Compound  Space group  Method  E_form [eV/atom]
La3In2Ga4  C2/m  r²SCAN  -0.73
CaCuGaGe₂ (calcium copper gallium germanide)  I4̄m2  r²SCAN  -0.33
V₅P₂N  Pbam  r²SCAN  -0.98
Pd2Cu4Au3  C2/m  r²SCAN  -0.11
LiSmS2  R-3m  r²SCAN  -2.08
Sc-Cu-Au compound ScCu₄Au  F4̄3m  r²SCAN  -0.33
TbTiGe (terbium titanium germanide)  P4/nmm  r²SCAN  -0.81
Rb₃Ag₂PdBr₉ (rubidium silver palladium bromide)  P3̄m1  r2SCAN+rVV10  -1.07
ThPu4H10  I4/mmm  r²SCAN  -0.62
Hf₂AuSi₂ (hafnium gold silicide)  P4/mbm  r²SCAN  -0.65
InCrCl₄ (indium chromium chloride)  C2/c  r2SCAN+U+rVV10  -1.24
TlLaTiO₄ (thallium lanthanum titanium oxide)  P4/nmm  r2SCAN+rVV10  -3.02
Ba-Mg compound Ba₂Mg₃  Fdd2  r²SCAN  -0.03
La₄AsSe₃  I4/mmm  r2SCAN+rVV10  -2.19
yttrium oxide bromide  R3̄m  r2SCAN+rVV10  -3.25
Ca-Cu-Al compound CaCu₂Al₃  P6/mmm  r²SCAN  -0.36
MgTi₈O₁₆ (magnesium titanium oxide)  P1  r2SCAN+U  -3.21
Hf-W-Mn compound HfWMn₄  F4̄3m  r²SCAN  0.02
Mg6Pd5Cu  Immm  r²SCAN  -0.61
Sr-Sn compound Sr₃Sn₄  Cmcm  r²SCAN  -0.66
Na₇Ga₂P₅ (sodium gallium phosphide)  P2₁/m  r²SCAN  -0.54
MgTiCoIr  F-43m  r²SCAN  -0.52
C13H10O5  P-1  r2SCAN+rVV10  -0.29
Li-Gd-Pd-Sn compound LiGdPdSn  F4̄3m  r²SCAN  -0.81